| compound | symmetry | case | functional | remark | result |
|---|---|---|---|---|---|
| ZrSiO₄ | I4₁/amd | v_O, charge +1, spin 1/2, about Cs symmetry, nucleus: Zr with 7 O at 2.08 to 2.23 Å, 3.13 Å from the atom with the most spin | PBEsol on HSE06 geometries | this charge is never the stable one | quadrupolar coupling constant of ⁹¹Zr -39.5 MHz; net spin within the atom's Voronoi cell 0.056 electrons |
| OsAl | Pm-3m | Ir migration by the vacancy mechanism, on Os's site, paired with a vacancy of Os | r2SCAN | not checked against measurements; an upper bound; activation energies built on it missed their lab check | Em (3D) 2.97 eV; energy of the highest solute–vacancy exchange transition state above the lowest-energy solute–vacancy pair 2.93 eV |
| amorphous In-Ga oxide (In:Ga = 3:1) | - | In atom (bonded to 6 O and 1 H; to 6 O without the defect; 2.14 Å from the defect) at an O vacancy holding one H (charge +1; as H on metal; the missing O was bonded to 3 In and 1 Ga; nearest metals In at 2.1 Å, Ga at 2.2 Å, In at 2.2 Å, In at 2.5 Å and In at 3.4 Å) | HSE06 on r²SCAN geometries | such values missed their lab check, which had only other elements; a learned potential made the glass | quadrupole coupling constant C_Q of ¹¹⁵In 129 MHz |
| alpha-GaN | - | Zn_Ga-Li_Ga, overall spin moment 1 μB when the defect charge is 0, 2 μB when it is -1, metastable arrangement when it is -1 | r2SCAN | the spin is unsure | offset ΔQ of the potential energy curve minima for charge states 0 and -1 3.23 amu^½ Å; ΔR_max between charge states 0 and -1 0.31 angstrom |
| Ru(acac)3* → Ru(acac)2* + acac* on Si-precovered Ru(0001) (12.6 Si/nm²) | - | 1.59 nm² cell, acac: acetylacetonate | harmonic transition-state theory on optB88-vdW//rev-vdW-DF2 | the same calculation in rev-vdW-DF2 missed its lab check on clean surfaces' barriers; the layer has a lower arrangement that the search missed; the search may have missed a lower arrangement of the layer; the path may rise further; only an estimate, as no saddle converged; may be too fast, as any rise to the separated fragments isn't counted | log10 of the reactive uptake coefficient per gas-surface collision at T = 300 °C -3.1 |
| reaction Al(EtCp)Cl2* → AlCl2* + (EtCp)* on Al/Ru-terminated RuAl(110) | - | - | harmonic transition-state theory on optB88-vdW//rev-vdW-DF2 | the same calculation in rev-vdW-DF2 missed its lab check on barriers; an adsorbate's ring lies on the surface, and has nearly left its metal | log10 of the forward rate constant in s⁻¹ at 200 °C 9.5; log10 of the forward rate constant in s⁻¹ at 300 °C 10.2; log10 of the forward rate constant in s⁻¹ at 400 °C 10.7 |
| Al₃Ir | P6₃/mmc | freestanding 0.43 nm (112̄0) film, conduction along [0001] at 300 K, 2 atomic planes thick | PBEsol + non-self-consistent spin-orbit coupling on rescaled r²SCAN geometries | not checked against measurements | width-normalized ballistic conductance at ΔEF = -0.2 eV 2.74 G₀/nm; width-normalized ballistic conductance at ΔEF = -0.1 eV 2.55 G₀/nm; width-normalized ballistic conductance at ΔEF = +0.1 eV 3.28 G₀/nm; width-normalized ballistic conductance at ΔEF = +0.2 eV 3.03 G₀/nm |
| amorphous 1:2:1 indium-gallium-zinc oxide | - | O atom (bonded to 2 Ga and 1 Zn; 3.36 Å from the defect) at an O vacancy (charge +2; the missing O was bonded to 1 In, 1 Ga and 1 Zn; nearest metals Zn at 2.5 Å, In at 2.8 Å, Ga at 2.9 Å, Ga at 3.2 Å and Zn at 3.3 Å) | LAK on r²SCAN geometries | such values missed their lab check; a learned potential made the glass | C_Q(¹⁷O) 4.08 MHz |
| gaseous SbH2(NiPr2) | - | name: (diisopropylamido)dihydridoantimony | binary-encounter-Bethe (BEB) theory on Hartree-Fock orbitals with an ωB97M-V threshold | not checked against measurements | total ionization cross section at an incident electron energy of 50 eV 22.3 Å²; total ionization cross section at an incident electron energy of 70 eV 23.4 Å²; total ionization cross section at an incident electron energy of 100 eV 22.5 Å²; total ionization cross section at an incident electron energy of 200 eV 17.6 Å²; total ionization cross section at an incident electron energy of 500 eV 10.2 Å²; total ionization cross section at an incident electron energy of 1000 eV 6.12 Å² |
| otherwise H-passivated Si(001)-(2×1) surface | - | band of the bend of CH bonded to C and Si (the lower in wavenumber of 2 such; one mode per cell) at the reacting site after the step C2H2(g) → C2H2* (at the two atoms of one dimer (bare Si and bare Si)), cell area 2.4 nm² | PBEsol | not checked against measurements; the product may have lower forms | IR band intensity per simulation cell (electric field along the surface normal) 0.0 km/mol |
| ferroelectric orthorhombic HfO₂ | - | La_Hf, charge +1, spin 1, about C1 symmetry, nucleus: O with 1 O at 2.08 Å, 2 Hf at 2.10 to 2.11 Å and 1 La at 2.31 Å, 5.23 Å from the atom with the most spin | r²SCAN on HSE06 geometries | a lower, rearranged state exists; the defect's images may have set the spin's place; the electron may be partly the host's own | ¹⁷O NQCC -8.02 MHz; net spin within the atom's Voronoi cell 0.492 electrons |
| hydroxylated α-cristobalite SiO₂(101) (single silanols, 4.9 OH/nm²) | - | loss peak (mostly the O-H stretch of weakly hydrogen-bonded OH bonded to Si) in the infrared difference spectrum (after less before, reacting groups only, field normal to the surface, 20 cm-1 line width) of the step O-SiMe3* + AlCl3 → O-AlCl2* + SiMe3Cl (earlier: SiMe3(NMe2) binds at O-H and loses NMe2 as HNMe2), cell area 1.6 nm² | r²SCAN+rVV10 | not checked against measurements; the product may have lower forms | IR intensity loss per cell (equivalent single line of the same peak height) 42 km/mol |
| polar orthorhombic (Pca21) Hf₀.₅Zr₀.₅O₂ with Sr on 6.25% of the cation sites and W on 6.25% of the cation sites | - | zero stress, single Hf₁₄Zr₁₄Sr₂W₂O₆₄ SQS, single domain, axis 1 ∥ long axis, axis 3 ∥ P (fluorite reference) | r²SCAN+rVV10 | not checked against measurements | stress-form piezoelectric constant (e33) -1.80 C m⁻²; stress-form piezoelectric constant (e31) -2.20 C m⁻²; stress-form piezoelectric constant (e32) -1.78 C m⁻²; stress-form piezoelectric constant (e15) -0.28 C m⁻²; stress-form piezoelectric constant (e24) 0.71 C m⁻² |
| clean (110) surface of InAs | - | O atom (in OH; bonded to H, and to In of the surface) of the adsorbed product of the step H2O → OH* + H* (H2O dissociates at a bond to H), surface concentration Γ = 0.64 nm⁻² | PBEsol ΔSCF on r²SCAN+rVV10 geometries | not checked against measurements; the product may have lower forms | ΔBE(O 1s) vs. gas-phase H₂O (reference O bonded to 2 H) -5.36 eV |
| reaction HfCpCl* → Hf(Cp)* + Cl* on Hf/N-terminated HfN(100) | - | - | harmonic transition-state theory on optB88-vdW//rev-vdW-DF2 | the same calculation in rev-vdW-DF2 missed its lab check on barriers | log10 of the forward rate constant in s⁻¹ at 200 °C 1.0; log10 of the forward rate constant in s⁻¹ at 300 °C 3.1; log10 of the forward rate constant in s⁻¹ at 400 °C 4.6; log10(k_rev/s⁻¹) at 300 °C, per site at unit coverages 8.5 |
| V_In near the Al₂O₃/In₀.₅Ga₀.₅As(001) interface (As-terminated In₀.₅Ga₀.₅As) | - | 2.3 Å into the In₀.₅Ga₀.₅As from interface 2, lower As-terminated (001) In₀.₅Ga₀.₅As surface against Al₂O₃, 4 As nearest neighbours | r2SCAN | one site in one model; shallow levels aren't counted; the defect moves or rebonds away from this site | charge state with the lowest formation energy at every Fermi level in the In₀.₅Ga₀.₅As gap 1 e |